CrMnPtGa (space group F-43m, no. 216) / r²SCAN / mass per unit volume 10.7 g/cm3